Hf3Rh3Ni2B (P-62m), neutral Hf-on-Rh antisite (Hf_Rh), 27-atom cell, from the pure elements by r²SCAN => defect formation enthalpy ΔHf 2.06 eV
VMoF6 (R-3), neutral Mo-on-V antisite, 32-atom cell by r2SCAN+rVV10 => total spin moment ms of the cell 21 μ_B, max. atomic spin moment ms 1.988 μ_B